{"compound": "free-standing slab model of the anatase (I41/amd) TiO2 (101) surface containing 6 cation layers", "system": "clean surface, 2×1 supercell", "method": "r2SCAN+rVV10", "remark": "not checked against measurements; these methods wrongly put other TiO2 phases below rutile", "energy relative to the bulk rutile (P42/mnm) phase [meV per cation]": 168.4, "energy of the crystal that it was cut from relative to the bulk rutile (P42/mnm) phase [meV per cation]": -4.3}